First-principles data

PBEsol+SOC run on cubic NbRh4Sc (F-43m) finished: density of electronic states g(E) within roughly 0.2 eV on either side of the Fermi level = 1.249 states/eV per atom
r2SCAN+rVV10 run on orthorhombic AlB4Ti3 (Pmmm) finished: density of electronic states g(E) within roughly 0.2 eV on either side of the Fermi level = 0.380 states/eV per atom
HSE12 run on ScAg2Ga (P4/mmm) finished: density of electronic states g(E) within roughly 0.2 eV on either side of the Fermi level = 0.304 states/eV per atom, average Fermi velocity = 6.813 10⁵ m/s
optB88-vdW run on tetragonal Ru5Si4W (P4/mmm) (remark: doubtful) finished: density of electronic states g(E) within roughly 0.2 eV on either side of the Fermi level = 0.276 states/eV per atom